MgCd3S3Se (010) surface [Cm], 4.1 Å thick | r2SCAN | specific surface energy 0.41 J/m^2
Y8GaAl2 [P-1] | BEEF-vdW | DOS near EF (about ±0.4 eV) 1.089 states/eV per atom
BaRhTeO6, slab model of the (11-20) surface, film thickness ~8 Å, plane indexed on the ordered lattice | PBEsol | DOS near EF (about ±0.2 eV) 0.219 states/eV per atom | spin polarization around the Fermi energy -88.12 % | highest spin magnetic moment among all atomic sites 0.566 Bohr magnetons
Sn5Se6 (010) surface [C2/m], 12.3 Å thick | LDA (remark: doubtful: it includes the strain energy of another functional's geometry) | specific surface energy 0.68 J/m^2
InBiO2 [R-3m], Pb substituting for In, 1 in 7 | r²SCAN+rVV10+SOC (remark: doubtful) | energy of substitution 2.34 eV
Mo8Ru [I4/mmm] | HSE06 | calculated band gap 0.00 eV
Zr3Ge2 [P4/mbm], niobium dopant on a zirconium site (4-fold site), substituted fraction x = 1/18 | r²SCAN+D3(BJ) | energy of substitution 0.45 eV
trirutile-type MgTa2O6, tin dopant on a tantalum site, substituted fraction x = 1/8 | LDA (remark: doubtful: it includes the strain energy of another functional's geometry) | energy of substitution 6.94 eV
Ba2SrSTeSe [Pm] | r2SCAN | cell volume per atom 35.9 Å^3/atom
Sc4S3 [Cmmm], bromine dopant on a sulfur site (site 1 of 2), substituted fraction x = 1/12 | LDA (remark: doubtful: it includes the strain energy of another functional's geometry) | energy of substitution 2.26 eV
RbMgCrF6 (11-20) surface [P312], 7.8 Å thick | r2SCAN | calculated band gap 2.32 eV
MgCd2Te3 [Cc] | HSE06 | unit-cell parameter a 7.995 angstrom | lattice parameter b 13.85 angstrom | c-axis length 8.002 angstrom | D_calc 5.027 g/cm^3 | average nearest-neighbour interatomic distance 2.812 angstrom | angle β between the conventional lattice vectors a and c 109.5 °
Ba2In3GaO8 [R-3m] | r2SCAN | ΔHf -2.14 eV/atom
TiSiC2 [P-4m2], phosphorus dopant on a carbon site, 3.12% P doping | SOGGA | calculated widest band gap in the vicinity of the Fermi level 0.313 eV | calculated energy gap between occupied and unoccupied states 0.000 eV
Ag12GaSn3 [P4/mmm], neutral vacancy on the silver sublattice (site 1 of 5), supercell of 32 atoms | r²SCAN+SOC | DOS near EF (about ±0.4 eV) 0.307 states/eV per atom
GaAlBi2 (11-20) surface [R3m], 4.5 Å thick | N12 | electron affinity 3.33 eV
Sr2LaIr6Si6 [Fmmm] | r2SCAN | D_calc 10.21 g/cm^3 | average nearest-neighbour interatomic distance 2.569 angstrom | unit-cell parameter a 5.845 angstrom | lattice parameter b 10.38 angstrom | c-axis length 17.54 angstrom | Sr–neighbour distance averaged over the 16 closest atoms 3.273 angstrom
NiCuAl2 (110) surface [Fm-3m], 10.3 Å thick | r2SCAN (remark: doubtful) | DOS near EF (about ±0.2 eV) 0.330 states/eV per atom
MgYPd, slab model of the (001) surface, film thickness ~13 Å, plane indexed on the ordered lattice | PBEsol | unit-cell parameter a 4.169 angstrom | lattice parameter b 7.079 angstrom | average nearest-neighbour interatomic distance 2.755 angstrom | geometric thickness (center to center of the outermost atoms) 11.26 angstrom
FrCdP (100) surface [P4/nmm], 11.2 Å thick | HSE06 | calculated lowest direct band-gap energy E_dir 0.727 eV
Sc5Al3Ir4Co2Ni2 [Pm] | PBEsol | net magnetic moment μ 0.07 μB/atom
La2YScO6 [Pm], neutral vacancy on the lanthanum sublattice (site 2 of 2), supercell of 30 atoms | HSE06 | calculated widest band gap in the vicinity of the Fermi level 3.322 eV | calculated energy gap between occupied and unoccupied states 2.105 eV | total spin magnetic moment of the cell 1 Bohr magnetons | highest spin magnetic moment among all atomic sites 0.719 Bohr magnetons
Nb5Ni [Cmmm] | PBEsol (remark: without LO-TO splitting) | highest optical phonon frequency at Γ 253 cm-1
Mg5Ag2Zn [Pbam], neutral Ag vacancy, 32-atom cell | LDA | DOS near EF (about ±0.4 eV) 0.286 states/eV per atom
CoAg3Cu2 [P3m1] | r2SCAN | cell volume per atom 14.5 Å^3/atom
WO2Cl2, sulfur dopant on a chlorine site in a sheet, 12.5% S doping | HISS (remark: doubtful) | electron affinity 6.51 eV
V2RhGa [I4/mmm], (100) surface, 10.3 Å film | r2SCAN | average nearest-neighbour interatomic distance 2.501 angstrom | film thickness (nucleus to nucleus) 8.524 angstrom | shortest interatomic distance 2.394 angstrom
La3CoBi (100) surface [I4/mcm], 11.2 Å thick | HSE06 (remark: doubtful: it includes the strain energy of another functional's geometry) | specific surface energy 0.79 J/m^2
MgCdSSe (010) surface [Pmc21], 7.2 Å thick | HSE06+BSE | binding energy Eb of the lowest-energy direct exciton 0.832 eV | energy of the lowest optically active exciton 2.113 eV
Fr2Ni3Te4 (110) surface [Fmmm], 5.7 Å thick | PBEsol | specific surface energy 0.50 J/m^2
SrLa3Rh8 [R3m], neutral strontium-on-lanthanum antisite (next to 1 La, 12 Rh and 3 Sr), 36 atoms per supercell, pure elements as reference | PET-OMAD-S (machine-learned potential) | defect formation enthalpy ΔHf 1.34 eV
Au2SnSb2 (10-11) surface [R-3m], 10.6 Å thick | HSE06 (remark: doubtful: it includes the strain energy of another functional's geometry) | specific surface energy 0.62 J/m^2